triclinic SbPbF7 (P-1) (at 1 GPa) was studied in hybrid DFT (HSE06), where its mean electron effective mass equals 1.02 electron masses. tetragonal CdInGaGeN4 (I-4) (-2% uniaxial strain along [100]) was studied in DFT-PBEsol, where its mean electron effective mass equals 0.09 electron masses. tetragonal AgAlSiSe4 (I-4) was studied in v2-sregTM, where its mean electron effective mass equals 0.24 electron masses. orthorhombic KGaTe2 (Cccm) was studied in TASK, where its mean electron effective mass equals 0.92 electron masses. monoclinic In2Se5 (Cc) (-3% uniaxial strain along [100]) was studied in r2SCAN+D3(BJ), where its mean electron effective mass equals 0.34 electron masses. Within MS-B86bl, monoclinic SrO2 (C2/c) (+1.5% shear strain between [010] and [001]) (remark: doubtful: the differences between the cells may be largely numerical noise or rounding) is found to have a mean electron effective mass of 1.03 electron masses. Within vdW-DF-cx, MgSnGeO5 (C2/c) is found to have a mean electron effective mass of 0.29 electron masses. C10H22 (P-1) (at 1.5 GPa) was studied in mBJ, where its mean electron effective mass equals 1.01 electron masses. Al3Ga2P2As3 (Cm) was studied in DFT-PBEsol (remark: doubtful), where its mean electron effective mass equals 0.33 electron masses. trigonal B2S3 (P3_121) was studied in DFT-PBEsol, where its mean electron effective mass equals 1.45 electron masses. rhombohedral LaH2Br (R-3m) was studied in r2SCAN+rVV10, where its mean electron effective mass equals 2.40 electron masses. rhombohedral ZnAs2Te (R3m) (-0.5% biaxial strain in the (0001) plane) was studied in r2SCAN+D3(BJ) (remark: doubtful), where its mean electron effective mass equals 0.34 electron masses. Within r2SCAN+D3(BJ), n-butane (C4H10) (-1.2% biaxial strain in the (001) plane) (remark: doubtful: two programs disagree under rVV10) is found to have a mean electron effective mass of 2.16 electron masses. Within SCAN, monoclinic Sr2AuAsO6 (C2/m) (remark: doubtful) is found to have a mean electron effective mass of 3.13 electron masses. Within WC, Al6N5P (R3) is found to have a mean electron effective mass of 0.27 electron masses. Within DFT (LDA), scheelite ZrGeO4 is found to have a mean electron effective mass of 0.90 electron masses. Rb2MgCl2Br2 (I4/mmm) was studied in r2SCAN+SOC, where its mean electron effective mass equals 0.38 electron masses. Within DFT-PBEsol, orthorhombic Sr2GeO4 (Fddd) (+1.6% uniaxial strain along [100], other dimensions held) is found to have a mean electron effective mass of 0.39 electron masses. Sr3NiO4 (Pm-3m) was studied in r2SCAN+rVV10 (remark: not the ground state; doubtful), where its mean electron effective mass equals 1.27 electron masses. Within DFT-PBEsol, rhombohedral Li2Lu2Pd2SnSi (R3m) (on the lattice of Li2Lu2Pd2SiGe) is found to have a mean electron effective mass of 0.49 electron masses. trigonal ordered Sc0.5Ga0.5N (P-3m1) was studied in DFT (r2SCAN), where its mean electron effective mass equals 0.36 electron masses. Within rVV10, triclinic C6H14Fe2N4O4Te2 (P-1) (remark: doubtful) is found to have a mean electron effective mass of 7.09 electron masses. Within DFT (r2SCAN), monoclinic Ag2ZnSiSe2Te2 (C2) is found to have a mean electron effective mass of 0.11 electron masses. Within hybrid DFT (HSE06), rhombohedral TiSn3S7Se (R3m) is found to have a mean electron effective mass of 0.49 electron masses. triclinic C6H4BrNO2 (P1) (at 2 GPa) was studied in rVV10, where its mean electron effective mass equals 3.54 electron masses. Within DFT-PBEsol, monoclinic NaCuMnSe2 (Cm) (+0.8% biaxial strain in the (001) plane) is found to have a mean electron effective mass of 0.18 electron masses. Within DFT (r2SCAN), SnMg5Se4Te2 (P3m1) is found to have a mean electron effective mass of 0.91 electron masses. Within r2SCAN+rVV10, LaNiO6Br (P312) (remark: not the ground state) is found to have a mean electron effective mass of 1.21 electron masses. monoclinic C7H5N (Pc) was studied in HSE06+D3, where its mean electron effective mass equals 2.12 electron masses. Within DFT (LDA), trigonal Sr2MgSe3 (P-3m1) (on the lattice of Sr2MgS3) is found to have a mean electron effective mass of 0.33 electron masses. Within DFT (r2SCAN), YSc2Al2N5 (I4/mmm) is found to have a mean electron effective mass of 0.30 electron masses. Within DFT (LDA), hexagonal Li2Ba2PBi (P-6m2) (remark: doubtful) is found to have a mean electron effective mass of 0.18 electron masses.